Calculated properties

InGaZnO<sub>4</sub> in the amorphous phase, O atom (neighbours Ga at 1.92 Å (which has 4 O), Zn at 2.08 Å (4 O), Zn at 2.08 Å (4 O), In at 2.18 Å (5 O)), defect-free quenched configuration #4, spectral broadening 1 eV, measured ZnO peak used as the energy calibration standard
functional: r2SCAN with half a core hole
remark: not checked against measurements; a learned potential made the glass
O K-edge XANES peak cross-section (only peak): 1.41 Mb